Calculated properties

TiV3W4 [Pmmm] was studied in r2SCAN, where its electric field gradient (EFG) Vzz at titanium nuclei equals 0.60 ×10²¹ V/m², its (Vxx − Vyy)/Vzz at the Ti site equals 0.05, its absolute value of eQV_zz/h at the titanium nucleus equals 3.58 MHz and its highest Ti NQR frequency equals 0.767 MHz.
Within r2SCAN, Ra2MgB6O12 [R-3] is found to have an electric field gradient (EFG) Vzz at boron nuclei of 2.56 ×10²¹ V/m², a (Vxx − Vyy)/Vzz at the B site of 0.69, an absolute value of eQV_zz/h at the boron nucleus of 2.51 MHz and a highest B NQR frequency of 1.35 MHz.
monoclinic Na₄LiOsO₆ [C2/m] was studied in r2SCAN, where its electric field gradient (EFG) Vzz at lithium nuclei equals 0.32 ×10²¹ V/m², its (Vxx − Vyy)/Vzz at the Li site equals 0.19, its absolute value of eQV_zz/h at the lithium nucleus equals 0.312 MHz and its highest Li NQR frequency equals 0.157 MHz.
Within r2SCAN+rVV10, RbTl2ZnBr5 [I4/mcm] is found to have an electric field gradient (EFG) Vzz at rubidium nuclei of -0.26 ×10²¹ V/m², a (Vxx − Vyy)/Vzz at the Rb site of 0.00, an absolute value of eQV_zz/h at the rubidium nucleus of 0.830 MHz, a highest Rb NQR frequency of 0.415 MHz, an electric field gradient (EFG) Vzz at thallium nuclei of -9.49 ×10²¹ V/m² and a (Vxx − Vyy)/Vzz at the Tl site of 0.27.
tetragonal SmPt₃B [P4mm] was studied in r2SCAN, where its electric field gradient (EFG) Vzz at boron nuclei equals -0.76 ×10²¹ V/m², its (Vxx − Vyy)/Vzz at the B site equals 0.00, its absolute value of eQV_zz/h at the boron nucleus equals 0.746 MHz and its highest B NQR frequency equals 0.373 MHz.
Within r2SCAN, tetragonal RhGe₂ [I4/mcm] is found to have an electric field gradient (EFG) Vzz at rhodium nuclei of -2.43 ×10²¹ V/m², a (Vxx − Vyy)/Vzz at the Rh site of 0.00, an electric field gradient (EFG) Vzz at germanium nuclei of 6.64 ×10²¹ V/m², a (Vxx − Vyy)/Vzz at the Ge site of 0.26, an absolute value of eQV_zz/h at the germanium nucleus of 31.4 MHz and a highest Ge NQR frequency of 5.21 MHz.
monoclinic TlPb₂MnCl₈ [P2/m] was studied in r2SCAN+U+rVV10, where its electric field gradient (EFG) Vzz at thallium nuclei equals 9.12 ×10²¹ V/m², its (Vxx − Vyy)/Vzz at the Tl site equals 0.25, its electric field gradient (EFG) Vzz at lead nuclei equals -3.71 ×10²¹ V/m², its (Vxx − Vyy)/Vzz at the Pb site equals 0.62, its electric field gradient (EFG) Vzz at manganese nuclei equals -0.83 ×10²¹ V/m² and its (Vxx − Vyy)/Vzz at the Mn site equals 0.85.
Zr6NbAu5 [Cmmm] was studied in r2SCAN, where its electric field gradient (EFG) Vzz at niobium nuclei equals -0.83 ×10²¹ V/m², its (Vxx − Vyy)/Vzz at the Nb site equals 0.15, its absolute value of eQV_zz/h at the niobium nucleus equals 6.42 MHz and its highest Nb NQR frequency equals 1.07 MHz.
Within r2SCAN, monoclinic NiIr₃ [C2/m] is found to have an electric field gradient (EFG) Vzz at nickel nuclei of -0.78 ×10²¹ V/m², a (Vxx − Vyy)/Vzz at the Ni site of 0.70, an absolute value of eQV_zz/h at the nickel nucleus of 3.05 MHz and a highest Ni NQR frequency of 1.64 MHz.
tetragonal Ba₂CoGe₂O₇ [P4̄2₁m] was studied in r2SCAN+U, where its electric field gradient (EFG) Vzz at barium nuclei equals -8.92 ×10²¹ V/m², its (Vxx − Vyy)/Vzz at the Ba site equals 0.49, its absolute value of eQV_zz/h at the barium nucleus equals 50.9 MHz, its highest Ba NQR frequency equals 26.5 MHz, its electric field gradient (EFG) Vzz at cobalt nuclei equals 5.30 ×10²¹ V/m² and its (Vxx − Vyy)/Vzz at the Co site equals 0.00.
Within r2SCAN, orthorhombic La₄RhPd₃ [Pmm2] is found to have an electric field gradient (EFG) Vzz at rhodium nuclei of -5.98 ×10²¹ V/m² and a (Vxx − Vyy)/Vzz at the Rh site of 0.78.
LaCoIn2Te [P4/mmm] was studied in r2SCAN+rVV10, where its electric field gradient (EFG) Vzz at lanthanum nuclei equals 10.4 ×10²¹ V/m², its (Vxx − Vyy)/Vzz at the La site equals 0.00, its absolute value of eQV_zz/h at the lanthanum nucleus equals 51.9 MHz, its highest La NQR frequency equals 11.1 MHz, its electric field gradient (EFG) Vzz at cobalt nuclei equals 13.5 ×10²¹ V/m² and its (Vxx − Vyy)/Vzz at the Co site equals 0.00.
monoclinic La₃InO₃ [C2/m] was studied in r2SCAN, where its electric field gradient (EFG) Vzz at indium nuclei equals -20.2 ×10²¹ V/m², its (Vxx − Vyy)/Vzz at the In site equals 0.62, its absolute value of eQV_zz/h at the indium nucleus equals 376 MHz and its highest In NQR frequency equals 60.7 MHz.
Within r2SCAN+U, LaNiO2(O2) [P-1] is found to have an electric field gradient (EFG) Vzz at lanthanum nuclei of 9.59 ×10²¹ V/m², a (Vxx − Vyy)/Vzz at the La site of 0.42, an absolute value of eQV_zz/h at the lanthanum nucleus of 47.8 MHz, a highest La NQR frequency of 10.0 MHz, an electric field gradient (EFG) Vzz at nickel nuclei of -9.38 ×10²¹ V/m² and a (Vxx − Vyy)/Vzz at the Ni site of 0.25.
monoclinic C₈H₁₀FN₃O₅ [P2₁] was studied in r2SCAN+rVV10, where its electric field gradient (EFG) Vzz at fluorine nuclei equals 28.2 ×10²¹ V/m² and its (Vxx − Vyy)/Vzz at the F site equals 0.02.
Rb3Y3ZrTe8 [R-3m] was studied in r2SCAN+rVV10, where its electric field gradient (EFG) Vzz at rubidium nuclei equals -3.74 ×10²¹ V/m², its (Vxx − Vyy)/Vzz at the Rb site equals 0.35, its absolute value of eQV_zz/h at the rubidium nucleus equals 12.1 MHz, its highest Rb NQR frequency equals 6.16 MHz, its electric field gradient (EFG) Vzz at yttrium nuclei equals -0.86 ×10²¹ V/m² and its (Vxx − Vyy)/Vzz at the Y site equals 0.12.
Within r2SCAN, Ta3Nb4Zn [P4/mmm] is found to have an electric field gradient (EFG) Vzz at zinc nuclei of -0.28 ×10²¹ V/m², a (Vxx − Vyy)/Vzz at the Zn site of 0.00, an absolute value of eQV_zz/h at the zinc nucleus of 0.828 MHz and a highest Zn NQR frequency of 0.248 MHz.
Within r2SCAN, rhombohedral Ag₂Ga₄Al [R3̄m] is found to have an electric field gradient (EFG) Vzz at silver nuclei of -1.27 ×10²¹ V/m², a (Vxx − Vyy)/Vzz at the Ag site of 0.00, an electric field gradient (EFG) Vzz at aluminum nuclei of -1.82 ×10²¹ V/m², a (Vxx − Vyy)/Vzz at the Al site of 0.00, an absolute value of eQV_zz/h at the aluminum nucleus of 6.47 MHz and a highest Al NQR frequency of 1.94 MHz.
monoclinic BaMg₁₁Au [C2/m] was studied in r2SCAN, where its electric field gradient (EFG) Vzz at barium nuclei equals 3.61 ×10²¹ V/m², its (Vxx − Vyy)/Vzz at the Ba site equals 0.12, its absolute value of eQV_zz/h at the barium nucleus equals 20.6 MHz and its highest Ba NQR frequency equals 10.3 MHz.
Within r2SCAN+rVV10, orthorhombic RbCaBr₃ [Pnma] is found to have an electric field gradient (EFG) Vzz at rubidium nuclei of -1.27 ×10²¹ V/m², a (Vxx − Vyy)/Vzz at the Rb site of 0.58, an absolute value of eQV_zz/h at the rubidium nucleus of 4.11 MHz, a highest Rb NQR frequency of 2.17 MHz, an electric field gradient (EFG) Vzz at calcium nuclei of 0.27 ×10²¹ V/m² and a (Vxx − Vyy)/Vzz at the Ca site of 0.53.
tetragonal ScMg₃ [P4/mmm] was studied in r2SCAN, where its electric field gradient (EFG) Vzz at scandium nuclei equals -2.41 ×10²¹ V/m², its (Vxx − Vyy)/Vzz at the Sc site equals 0.00, its absolute value of eQV_zz/h at the scandium nucleus equals 12.8 MHz and its highest Sc NQR frequency equals 2.75 MHz.
hexagonal YMgRu [P6̄2m] was studied in r2SCAN, where its electric field gradient (EFG) Vzz at yttrium nuclei equals 1.75 ×10²¹ V/m², its (Vxx − Vyy)/Vzz at the Y site equals 0.38, its electric field gradient (EFG) Vzz at magnesium nuclei equals -0.77 ×10²¹ V/m², its (Vxx − Vyy)/Vzz at the Mg site equals 0.09, its absolute value of eQV_zz/h at the magnesium nucleus equals 3.70 MHz and its highest Mg NQR frequency equals 1.11 MHz.
Within r2SCAN+rVV10, In4SnS7 [Pmn21] is found to have an electric field gradient (EFG) Vzz at tin nuclei of -13.8 ×10²¹ V/m² and a (Vxx − Vyy)/Vzz at the Sn site of 0.20.
Within r2SCAN, monoclinic Ti₄IrZn [C2/m] is found to have an electric field gradient (EFG) Vzz at zinc nuclei of 3.25 ×10²¹ V/m², a (Vxx − Vyy)/Vzz at the Zn site of 0.69, an absolute value of eQV_zz/h at the zinc nucleus of 9.58 MHz and a highest Zn NQR frequency of 2.67 MHz.